Computed values

| Formula | System | Theory | Length of the new Hf-Si bond in the product [Å] |
|---|---|---|---|
| Si(100)-2×1:H, with a single H on every dimer atom | reaction Si-H* + HfCp2Cl2 → Si-Hf(C5H5)Cl2* + CpH (HfCp2Cl2 = dichlorobis(cyclopentadienyl)hafnium), in-plane cell area 1.18 nm² | r2SCAN+rVV10 | 2.70 |